Simulation summary

crystal, system, theory, remark, result
"borosilicate glass with four B for every 15 Si, containing one interstitial Ga atom", "defect charge 0, energetically preferred site of each cell, arithmetic mean over cells", PBEsol on r2SCAN geometries, not checked against measurements; the glass is a bond-switching model, dissolution energy relative to bulk Ga 2.51 eV; solution energy with a gas-phase Ga atom as reference -0.55 eV
N2 on unpassivated NiAl(110), "non-dissociative adsorption, θ = 1.08 nm⁻²", RPBE, the same calculation in r2SCAN+rVV10 missed its lab check, "electronic adsorption energy ΔE_ads, exothermic negative 0.17 eV"